First-principles data

## clean TiN(100) versus amorphous SiO₂ with a surface OH density of 4.1 per nm², initial uptake of MoCl5 after the inhibitor 1-hexyne (100 Pa; a full layer wherever it stays), 10 Pa precursor partial pressure
transition-state theory on r2SCAN+rVV10 (no better than guessing on published processes) results
remark: this method missed its lab check on sticking probabilities; first steps on ideal surfaces, not a film's selectivity; one patch of a glass that a learned potential made; the slab has a lower form; this approach missed its lab check on selectivity; uptake on SiO2 may be too low; uptake on TiN(100) is rough
log10 of the uptake rate ratio, TiN(100) versus SiO₂, 250 °C: -1.4
log10 of the uptake rate ratio, TiN(100) versus SiO₂, 400 °C: -1.2
log10 of the uptake rate ratio, TiN(100) versus SiO₂, 550 °C: -1.1